First-principles data

Compound & Symmetry & Case & Method & Result & experiment \\
\hline
In$_{5}$Co$_{2}$Zr$_{2}$Sc$_{2}$ & Pbam, No. 55 & - & DFT-r2SCAN & shear modulus 42 GPa; Young's modulus (Y) 109 GPa & - \\
ordered Mg$_{0.25}$Hg$_{0.25}$Zn$_{0.5}$S & I$\bar{4}$2m, No. 121 & (102) surface plane & DFT-r2SCAN & IP 6.32 eV & - \\
BaCuO2 & Cmcm & - & DFT-r2SCAN & formation energy -1.86 eV atom⁻¹ & - \\
Cd$_{5}$Li$_{2}$ & C2/c, No. 15 & - & DFT-r2SCAN & phonon contribution to the resistivity at T = 300 K along the best-conducting axis 9.95 μΩ cm & - \\
Zn$_{6}$Mg$_{5}$ & Cmmm, No. 65 & - & DFT-r2SCAN & width of the hyperbolic energy window 0.00 eV; metric chroma (C*) 2; L* value 92; a* -1; CIELAB yellow-blue coordinate b* -2; smallest eigenvalue of the plasma frequency tensor 5.50 eV & - \\
O3-NaScO2 & R-3m & - & Boltzmann equation in r2SCAN & relative coherence contribution to the lattice thermal conductivity at 300 K (BTE, r2SCAN) 1.68 %; ratio of maximum to minimum directional lattice thermal conductivity at 300 K from the Boltzmann transport equation with the r2SCAN functional 2.22; smallest principal value of the lattice thermal conductivity tensor at 300 K from the Boltzmann transport equation with r²SCAN 6.93 W m⁻¹ K⁻¹; r2SCAN BTE mode-averaged phonon linewidth normalized by frequency at 300 K 1.67 %; r2SCAN direction-averaged lattice thermal conductivity κ$_{L}$ at 300 K 12.6 W m⁻¹ K⁻¹ & - \\
Co$_{4}$Mn$_{3}$Ge & Im$\bar{3}$m, No. 229 & double counting: fixed, bands: r2scan, kelvin: 600, wavelength: 5000 & r2SCAN+DMFT at 600 K with a fixed double counting, paramagnetic, from the conductivity under 0.5 eV & effective plasma frequency ω$_{p}$ from the DMFT optical spectral weight below 0.5 eV 3.77 eV & - \\
Ni5Cu2Sb & I4/mmm & (001) surface, no spin & r2SCAN+rVV10 & workfunction 4.65 eV & - \\
Dy$_{3}$CS$_{2}$ & Immm, No. 71 & - & DFT-r2SCAN & volumetric mass density 7.97 g/cm³; E$_{compound}$ − E$_{competing}$ phases 10 meV atom⁻¹; D(E$_{F}$) 0.24 per eV per atom & - \\
BaNaTeF & P4/nmm, No. 129 & - & DFT-HSE06 & theoretical band-gap energy 3.55 eV & - \\
Mg3MoO6 & R3 & - & DFT-r2SCAN & bulk modulus B 154 GPa & - \\
ScLa$_{4}$Te$_{5}$ & R$\bar{3}$m, No. 166 & - & r2SCAN+rVV10 & atomic volume 31.9 Å³/atom & - \\
BiSnIn & I4$_{1}$md, No. 109 & - & DFT-PBEsol & total magnetic moment per atom 0.00 μ_B/atom & - \\
AcN & P6$_{3}$mc, No. 186 & - & r2SCAN+rVV10 & volumetric mass density 8.12 g/cm³; E$_{compound}$ − E$_{competing}$ phases 29 meV atom⁻¹; cohesion energy 5.64 eV atom⁻¹ & - \\
FeB2 & Pnma & - & DFT-r2SCAN & maximum directional lattice thermal conductivity at 300 K from the Boltzmann transport equation with r2SCAN 57.00 W m⁻¹ K⁻¹; relative increase in r²SCAN κ$_{lat}$ at T = 300 K on removing phonon-isotope scattering 5.24 % & - \\
NaSn4Se8 & P-3m1 & - & r2SCAN+rVV10 & Drude plasma frequency for E ∥ a 2.92 eV; Drude plasma frequency for E ∥ b 2.92 eV; unscreened plasma frequency along c 0.59 eV; intraband plasma frequency maximised over crystal directions 2.92 eV & - \\
CdNaSbS$_{3}$ & C2/c, No. 15 & - & HSE06, on the structure from r2SCAN+rVV10, of the electrons alone, at long wavelengths & HSE06-calculated refractive-index anisotropy Δn 0.155; n$_{HSE06}$ 2.576 & - \\
La$_{2}$SbS$_{5}$ & Pbam, No. 55 & - & DFT-HSE06 & theoretical band-gap energy 0.00 eV & - \\
ferroelectric TaLiO$_{3}$ & - & temperature: 300 & DFT-HSE06 & lattice thermal conductivity along the c axis at 300 K (BTE, HSE06) 7.26 W m⁻¹ K⁻¹ & thermal conductivity 4.2 W/(m K) (single crystal) \\
Zn$_{2}$CaAs$_{2}$ & P$\bar{3}$m1, No. 164 & - & evGW0 from r2SCAN & evGW0 direct band gap 1.55 eV & - \\
Rb$_{2}$As$_{3}$ & Fmmm, No. 69 & - & r2SCAN+rVV10 & atomic volume 34.5 Å³/atom & - \\
ZnLi$_{6}$Cl$_{8}$ & Fm$\bar{3}$m, No. 225 & - & DFT-HSE06 & theoretical lowest direct bandgap 6.05 eV; volumetric mass density 2.40 g/cm³; E$_{compound}$ − E$_{competing}$ phases 29 meV atom⁻¹ & - \\
Al₂BiP & I4̄2d, no. 122 & - & AMSET without the carriers' screening of phonons (r2SCAN's bands fitted to HSE06's, with spin-orbit coupling) & electron mobility at 900 K (AMSET) 78 cm2/V·s; AMSET-calculated power factor (PF) at 900 K, maximised over electron concentration 40.1 μW/(cm K²); n-type Seebeck coefficient S (10¹⁹ cm⁻³, 900 K, AMSET) -401 μV/K; maximum n-type thermoelectric figure of merit at 900 K for an assumed κ$_{L}$ 1.58; AMSET electron mobility along the second-best axis at 900 K 96 cm2/V·s; polar optical phonon scattering rate of electrons in the pure crystal at 900 K 50.1 per ps & - \\
Y5InSe4 & I4/m & (310) surface & r2SCAN+rVV10 & workfunction 3.14 eV & - \\